Computed values

| Formula | Symmetry | Functional | Result |
|---|---|---|---|
| Cu2Rh3Ca | P6/mmm | r2SCAN meta-GGA | net spin moment 0.00 μB per atom |
| AuFrCl4 | C2/c | r2SCAN+rVV10 | dNN(Au–Cl) 2.29 angstrom; dNN(Fr–Cl) 3.56 angstrom |
| Pt7YSb2P2 | I4/mmm | r2SCAN meta-GGA | unscreened Drude plasma frequency ħω_p 3.93 eV; lowest unscreened intraband plasma energy over electric-field directions 3.34 eV; lowest plasmon frequency 16.06 eV; localized surface plasmon resonance quality factor −ε1/ε2 at 633 nm 0.01; solar absorptivity of the opaque material 40 %; daylight transmittance of a 10 nm film 17 % |
| Ga2PdHf6 | P-62m | r2SCAN meta-GGA | enthalpy of formation -0.44 eV/atom |
| Nb4SrO6 | P4/mmm | r2SCAN meta-GGA | principal component of the electric field gradient at the strontium site 0.10 ×10²¹ V/m²; asymmetry parameter η of the Sr EFG tensor 0.00; unsigned quadrupole coupling constant (QCC) of Sr 0.737 MHz; Sr NQR frequency ν_NQR (highest line) 0.123 MHz |
| MoTaB2 | Amm2 | r2SCAN meta-GGA | plasma frequency 5.99 eV; √⟨v_F²⟩ 6.27 ×10⁵ m/s; ρ0λ product 9.39 ×10⁻¹⁶ Ω m²; lowest free-carrier plasma energy 5.24 eV; largest principal plasma frequency 6.39 eV; resistivity scaling figure of merit ρλ for the best axis 8.31 ×10⁻¹⁶ Ω m² |
| CuCsF5 | Immm | r2SCAN meta-GGA | net spin moment 0.00 μB per atom |
| BaInBi2 | C2/c | r2SCAN+rVV10 | density of states at the Fermi energy including spin-orbit interaction 0.42 per eV per atom |
| palladium disulfide | Pnnm | r2SCAN meta-GGA | principal component of the electric field gradient at the sulfur site 15.4 ×10²¹ V/m²; asymmetry parameter η of the S EFG tensor 0.13; unsigned quadrupole coupling constant (QCC) of S 25.8 MHz; S NQR frequency ν_NQR (highest line) 12.9 MHz |
| Pu3InTl2O12 | C2 | r2SCAN meta-GGA | effective mass of electrons at an angle of 11° to the normal of the ab plane 2.1 m0; effective mass of electrons at an angle of 11° to the crystallographic a axis 3.0 m0; me* along b 4.3 m0 |
| DyIBr2 | C2/m | r2SCAN+rVV10 shifted to the HSE06 gap | refractive index n for 589 nm light polarised at 27° to the c axis 1.96; refractive index at 589 nm in a direction 44° from the a axis 2.02; b-axis refractive index at 589 nm 2.04 |
| Ga8Cu4Y | I4/mmm | r2SCAN meta-GGA | interband ε2 at 3 eV 16; interband ε2 at 5 eV 7.2 |